{"compound": "cubic In₂O₃", "system": "Os dopant on an In site (Os_In), In site with 6 O ligands, mean bond length 2.18 Å, net spin moment 3 μB when the charge is +2 and 2 μB when it is +1", "method": "HISS", "remark": "such values missed their lab check", "reorganisation energy λ for q = +2, starting at the q = +1 equilibrium geometry [eV]": 0.88, "HR factor, q = +2, starting at the q = +1 geometry": 17, "effective vibrational energy ħΩ of the charge +2 state along the +2/+1 configuration coordinate [meV]": 47, "reorganisation energy λ for q = +1, starting at the q = +2 equilibrium geometry [eV]": 0.85, "HR factor, q = +1, starting at the q = +2 geometry": 17, "effective vibrational energy ħΩ of the charge +1 state along the +2/+1 configuration coordinate [meV]": 45}
{"compound": "gas-phase ion-pair formation e⁻ + Ti(C5Me5)H3 → TiH3⁻ + C5Me5⁺ + e⁻", "method": "PBE0-D3(BJ)//ωB97X-D3(BJ)", "remark": "not checked against measurements", "0 K thermochemical threshold energy [eV]": 9.35}
{"compound": "reaction Cu(Me-amd)* → Cu* + Me-amd* on Al-terminated θ-CuAl2(001) precovered with 2.7 CH3CH(CH2)CH3 per nm²", "system": "1.46 nm² cell, Me-amd: N,N'-dimethylacetamidinate", "method": "harmonic transition-state theory on rev-vdW-DF2", "remark": "this method missed its lab check on clean surfaces' barriers; the saddle has no imaginary mode on a rigid slab; the surface itself rearranges; the search may have missed a lower arrangement of the layer; may be too fast, as any rise to the separated fragments isn't counted", "log10 of the reactive sticking coefficient at 300 °C, neglecting site blocking by the layer": 0.0}
{"compound": "protonolysis reaction Ti(OH)₃Br(g) + H₂O(g) → Ti(OH)₄(g) + HBr(g)", "method": "PW6B95-D3(BJ)//ωB97X-D3(BJ)", "remark": "the same calculation in ωB97M-V missed its lab check on transition metals' reaction enthalpies", "heat of reaction ΔH at 298 K [kJ mol⁻¹]": 34.8}
{"compound": "reaction Ru(C2H5)Cp(CO)2* + O* → Ru(cyclo[CCHCHCHCH])(C2H5)(CO)2* + OH* on Ru(10-15)", "method": "harmonic transition-state theory on RPBE//rev-vdW-DF2", "remark": "an adsorbate's ring lies on the surface, and has nearly left its metal", "log10 of the reverse rate constant in s⁻¹ at 300 °C, per site at unit coverages": -6.3}
{"compound": "protonolysis reaction Al(CH₃)F₂(g) + HF(g) → AlF₃(g) + CH₄(g)", "method": "PW6B95-D3(BJ)//ωB97X-D3(BJ)", "remark": "the same calculation in ωB97M-V missed its lab check on activation energies", "ΔH‡(298 K) relative to separated reactants on the singlet surface [kJ mol⁻¹]": -22.2}
{"compound": "amorphous Ga-Zn-O with Ga:Zn = 1:5", "system": "16 O atoms (those within 4 Å of the defect) at an O vacancy with one H 2.5 Å away (charge -1; as H on metal; the missing O was bonded to 1 Ga and 3 Zn; the metals nearest to the vacant site are Ga at 1.6 Å, Zn at 1.6 Å, Zn at 1.7 Å, Zn at 2.5 Å and Ga at 3.2 Å)", "method": "r2SCAN", "remark": "not checked against measurements; a learned potential made the glass; metals trap two of the electrons, and in HSE06 such forms are almost never as stable as charge +1; without the cell's charged background, about 0.2 eV higher per unit of positive charge", "average initial-state O 1s core-level binding energy shift relative to the same atoms in the defect-free structure [eV]": -0.14}
{"compound": "Zn,W-codoped polar orthorhombic Hf₀.₅Zr₀.₅O₂ (Pca2₁) with 6.25% Zn and 6.25% W on the cation sites", "system": "zero external stress, random alloy modelled by one Hf₁₄Zr₁₄Zn₂W₂O₆₄ SQS", "method": "r²SCAN+rVV10", "⟨ε^S⟩, static relative permittivity": 24.3, "εa at fixed strain (static, long axis)": 21.0, "static dielectric tensor component ε22 at constant strain": 26.4, "εc at fixed strain (static, polar axis)": 25.4}
{"compound": "aqueous conversion of [Ce(C4H5NO4)(H2O)6]⁺ (tricapped trigonal prismatic, doublet, ligand bound by 1 amine N and 2 carboxyl O) to [Ce(C4H5NO4)(H2O)5]⁺ (dodecahedral, doublet, ligand bound by 1 amine N and 2 carboxyl O)", "system": "balanced by liquid water; ligand, in any protonation state: L-aspartate", "method": "PBE0-D3(BJ)/SMD//B3LYP-D4 with no outer waters", "remark": "not checked against measurements", "standard Gibbs energy difference (products − reactants) at 25 °C [kJ mol⁻¹]": -5.6}
{"compound": "As-doped ZnSe (F-43m, 6.25% of Se sites substituted, 1.4×10²¹ cm⁻³)", "system": "periodic charge-neutral doping, pristine r2SCAN lattice constants", "method": "r2SCAN", "remark": "the same calculation in HSE06 missed its lab check", "SOC correction to m*_opt for the undoped host with rigid bands filled to the same hole density [%]": 26}
{"compound": "reactant complex for abstraction by H from Sc(N(CH₃)₂)3 in the gas phase, yielding Sc(CH₃NCH₂)(N(CH₃)₂)2 and H₂", "system": "doublet state", "method": "PW6B95-D3(BJ)//ωB97X-D3(BJ)", "remark": "not checked against measurements", "ΔH_298 with respect to the isolated reactants [kJ mol⁻¹]": -98.5}
{"compound": "amorphous SiO₂ with an areal OH density of 4.1 groups/nm²", "system": "reaction O-H* + O-Ni(iPr-amd)* → (O)2Ni* + HiPr-amd (later ligand exchange; following O-H* + Ni(iPr-amd)2 → O-Ni(iPr-amd)* + HiPr-amd; the grafted Ni is bonded to one O of the surface; iPr-amd = N,N'-diisopropylacetamidinato), in-plane supercell area 1.45 nm²", "method": "r²SCAN+rVV10", "remark": "not checked against measurements; may be largely strain; one patch of a glass that a learned potential made", "energy change of reaction, final state = separated products [eV]": 2.15, "surface reaction energy excluding product desorption [eV]": -0.43, "product desorption energy [eV]": 2.58}
{"compound": "formation of RhH₂(NH₂)(PF₃)₃ from RhH(PF₃)₃ and NH₃ by gas-phase oxidative addition", "method": "transition-state theory with Eckart tunneling on PBE0-D3(BJ)//ωB97X-D3(BJ)", "remark": "the same calculation in ωB97M-V missed its lab check on rates; in ωB97M-V at 300 °C it's limited by the product's own Gibbs energy, so only an upper bound; a species has a lower, rearranged form; needs a change of spin, so may be far slower; may be far slower at low pressure; a path in another spin may be far faster; a species is a high-lying triplet, not what would really form", "log10 of the high-pressure rate constant k∞ (cm³ molecule⁻¹ s⁻¹) on the singlet potential energy surface at T = 100 °C": -47.4, "log10 of the high-pressure rate constant k∞ (cm³ molecule⁻¹ s⁻¹) on the singlet potential energy surface at T = 200 °C": -39.7, "log10 of the high-pressure rate constant k∞ (cm³ molecule⁻¹ s⁻¹) on the singlet potential energy surface at T = 300 °C": -34.6, "log10 of the high-pressure rate constant k∞ (cm³ molecule⁻¹ s⁻¹) on the singlet potential energy surface at T = 400 °C": -31.0}
{"compound": "the second intermediate in the aqueous cleavage of the B-N bond of B(NH2)2-NHB(NH2)2 (a cluster model of boron nitride) by HF with H3O⁺", "system": "3 further explicit waters, etchant at 1 mol/L, its parts already together, associative path; at this point: adduct", "method": "B3LYP-D4/C-PCM", "internuclear distance of the scissile B–N bond to the leaving group [angstrom]": 1.483, "internuclear separation R(B–F) of the new bond [angstrom]": 1.420, "angle of the new bond relative to the bond to the leaving group [degrees]": 114}
{"compound": "TiSi₂", "space_group": "Cmcm", "system": "vacancy-mediated Cr diffusion, replacing titanium, paired with a titanium vacancy, with a < c < b", "method": "optB86b-vdW on r²SCAN geometries", "remark": "the same calculation in r2SCAN missed its lab check; an upper bound", "extrinsic diffusion activation energy (fixed vacancy concentration) [eV]": 4.43}
{"compound": "ZrO₂ in the amorphous state", "system": "one triplet O2 molecule", "method": "transition-state theory on PBE0-D3(BJ) on r²SCAN+rVV10 geometries", "remark": "not checked against measurements; a learned potential made the glass; the search can miss sites where the gas takes an electron or reacts; for the intact gas, which may also react with the glass; uncertain by an order of magnitude or more; a real film may be far more permeable; in some cells the gas reacts beyond the saddle, or a lower path may be missing, or the gas is partly an ion, which semilocal DFT favours, or some of the gas's spin passes to the glass, or a structure isn't fully relaxed, or the top is approximate, as no saddle converged, or one of the path's saddles is unconfirmed, so the barrier may be too low", "log10 P (P in mol m⁻¹ s⁻¹ Pa⁻¹, dilute gas, 25 °C, median of 5 cells)": -91.4, "log10 P (P in mol m⁻¹ s⁻¹ Pa⁻¹, dilute gas, 200 °C, median of 5 cells)": -63.6, "log10 P (P in mol m⁻¹ s⁻¹ Pa⁻¹, dilute gas, 400 °C, median of 5 cells)": -49.5}